DFT results

## LaNiBN (space group P4/nmm)
DFT (r2SCAN) results
density of states within about 0.4 eV of the Fermi level: 0.403 states/eV per atom

## ZrTiPt6 (space group P6_3/mmc)
DFT-PBEsol results
density of states within about 0.4 eV of the Fermi level: 0.393 states/eV per atom

## MoSi2C3 (space group P3m1), V(Si) (q = 0) defect (site 2 of 2), 24-atom cell
optB86b-vdW results
density of states within about 0.4 eV of the Fermi level: 0.314 states/eV per atom

## TaWSe4 (space group C2/m)
DFT (LDA) results
remark: doubtful
density of states within about 0.4 eV of the Fermi level: 0.452 states/eV per atom

## CSi7 (space group Amm2), V(C) (q = 0) defect, 32-atom cell
DFT-PBE results
density of states within about 0.4 eV of the Fermi level: 0.209 states/eV per atom

## TiTa3C3 (space group R3m), P(C) defect (site 1 of 3), 16.7% P
DFT-PBE results
density of states within about 0.4 eV of the Fermi level: 0.386 states/eV per atom

## CoNiAl2 (space group Fm-3m), Pd(Co) defect, 1 in 8
optB86b-vdW results
density of states within about 0.4 eV of the Fermi level: 0.581 states/eV per atom
spin polarisation near the Fermi level: -9.76 %
net spin moment of the cell: 4.127 μB
largest spin moment on one atom: 0.493 μB

## Fe3Co4Ni5 (space group Pmm2)
MS2 results
density of states within about 0.4 eV of the Fermi level: 0.563 states/eV per atom
spin polarisation near the Fermi level: -42.53 %
largest spin moment on one atom: 2.940 μB

## LaCu2Si2 (space group I4/mmm), Ge(Si) defect, 1 in 10
revPBE+D3(BJ) results
density of states within about 0.4 eV of the Fermi level: 0.260 states/eV per atom

## RuCuAl4 (space group I422), Ga(Al) defect, 1 in 16
optB88-vdW results
density of states within about 0.4 eV of the Fermi level: 0.489 states/eV per atom

## TiAu2 (space group I4/mmm), V substituting for Ti, 1 in 9
DFT-PBEsol results
density of states within about 0.4 eV of the Fermi level: 0.710 states/eV per atom
spin polarisation near the Fermi level: 24.56 %
net spin moment of the cell: 3.78 μB
largest spin moment on one atom: 1.830 μB

## Co3NiSi8 (space group I4/mmm), V(Co) (q = 0) defect (site 2 of 2), 24-atom cell
DFT (r2SCAN) results
density of states within about 0.4 eV of the Fermi level: 0.233 states/eV per atom

## NbTi3O8 (space group Cmmm)
DFT-PBEsol results
remark: doubtful: the average over energy may be far from the value at the Fermi level itself, and can even change the other way
density of states within about 0.4 eV of the Fermi level: 0.481 states/eV per atom

## Pt3NiGeSi3 (space group Pm), neutral Si-on-Ge antisite, 32-atom cell
DFT-PBE results
density of states within about 0.4 eV of the Fermi level: 0.296 states/eV per atom

## TaWC (space group P3m1), neutral W-on-Ta antisite, 27-atom cell
DFT-PBEsol results
density of states within about 0.4 eV of the Fermi level: 0.365 states/eV per atom

## WMoCuAl5 (space group P4/mmm), Ge(Al) defect (next to 6 Al, 2 Cu, 2 Mo and 2 W), 20% Ge
SCAN results
remark: doubtful
density of states within about 0.4 eV of the Fermi level: 0.364 states/eV per atom

## TaW3Se8 (space group Pmm2), W(i) (q = 0) defect, 24-atom cell
PBE+D3(BJ) results
density of states within about 0.4 eV of the Fermi level: 0.238 states/eV per atom

## Hf2Ti2CN3 (space group R-3m), V(N) (q = 0) defect (next to 6 Ti), 32-atom cell
DFT-PBEsol results
density of states within about 0.4 eV of the Fermi level: 0.338 states/eV per atom

## TaMoCuAl5 (space group P4/mmm)
DFT-PBEsol results
density of states within about 0.4 eV of the Fermi level: 0.364 states/eV per atom

## AlB2-type TiB2 (space group P6/mmm), neutral O interstitial, 24-atom cell
vdW-DF-C09 results
density of states within about 0.4 eV of the Fermi level: 0.186 states/eV per atom

## Ge3C (space group R3m), Ge(C) (q = 0) defect, 28-atom cell
GFN1-xTB (tight binding) results
density of states within about 0.4 eV of the Fermi level: 0.222 states/eV per atom

## Pt5S2Se8 (space group P-3m1), Pt(Se) (q = 0) defect (site 2 of 4), 45-atom cell
optB88-vdW results
density of states within about 0.4 eV of the Fermi level: 0.211 states/eV per atom

## VTaNbC3 (space group P3m1)
rVV10 results
density of states within about 0.4 eV of the Fermi level: 0.449 states/eV per atom

## Sr8GaHg7 (space group Fd-3m), far pair
TPSS results
density of states within about 0.4 eV of the Fermi level: 0.657 states/eV per atom